Computed values

r2SCAN+U gives CrBaF4 in I4/mcm a shear modulus of 19.1 GPa, an elastic modulus of 51.9 GPa, a lateral contraction ratio ν of 0.36, a ρ_calc of 4.34 g/cm^3, a bulk modulus (K) of 59.5 GPa and an elastic anisotropy (universal index) of 0.36.